[revPBE0] InGa₃P₂Sb₂ in C2, No. 5: calculated band gap Eg = 1.8 eV
[SevenNet-l3i5 (machine-learned potential)] MgZn₇S₂O₆ in P3m1, No. 156: GH = 33.36 GPa, modulus of elasticity (Hill average) = 90.33 GPa, elastic constant C11 = 145.5 GPa, elastic constant C12 = 86.63 GPa, elastic constant C13 = 74.12 GPa, elastic constant C33 = 167.2 GPa
[r2SCAN] SnSi₃ in R3m, No. 160, biaxial ε∥ = -1.6%, (0001) plane: strain energy per atom = 6.863 meV per atom, mean in-plane stress (negative in compression) = -3.013 GPa
[HSE06] ZrVN in P3m1, No. 156: lowest zone-centre optic mode frequency (negative when imaginary) = 139.0 1/cm
[WC] NaRa₂O₆I in Fm3̄m, No. 225: calculated band gap Eg = 2.3 eV
[PET-MAD-S 1.6+D3(BJ) (machine-learned potential)] Cd2Zn3Se4Te in Imm2: GH = 21.71 GPa, modulus of elasticity (Hill average) = 57.49 GPa, Poisson's ratio (Hill) = 0.324, polycrystalline longitudinal sound velocity = 3.865 km s⁻¹, transverse elastic wave velocity in the polycrystal = 1.972 km s⁻¹, θD from elastic constants = 222.9 K
[MACE-MPA-0 (machine-learned potential)] Zr₄AlN₃ in Pm3̄m, No. 221: GH = 98.16 GPa, modulus of elasticity (Hill average) = 247.2 GPa, elastic constant C11 = 368.6 GPa, elastic constant C12 = 72.34 GPa, elastic constant C44 = 74.10 GPa, Poisson's ratio (Hill) = 0.259
[GFN1-xTB (tight binding)] SnGe in R3̄m, No. 166, biaxial ε∥ = +1%, (0001) plane: average volume per atom = 29 Å3/atom
[r2SCAN] GaAl₂NP₂ in P3m1, No. 156, biaxial ε∥ = +0.5%, (0001) plane (remark: without LO-TO splitting): maximum zone-center phonon frequency (no LO-TO splitting) = 596 1/cm
[r2SCAN+D3(BJ)-ATM] In₇PAs₆ in R3m, No. 160, -2% [112̄0] uniaxial strain (remark: doubtful: the gap is so narrow that the bands may be crossed or inverted): calculated lowest direct band-gap energy E_dir = 0.112 eV
[PBEsol+D3] Ba₂AgO₂F in R3̄m, No. 166: average volume per atom = 22 Å3/atom
[r2SCAN+rVV10] SnPb₃Te₄ in Pm3̄m, No. 221: ΔE_mix vs. Fm3̄m PbTe and Fm3̄m SnTe = 5.333 meV per atom